First-principles data

Pd7In5 [C2/m]; derived from the RPA on formation and cohesion (on r²SCAN's orbitals); compound formation energy per indium atom in the random phase approximation -1.42 eV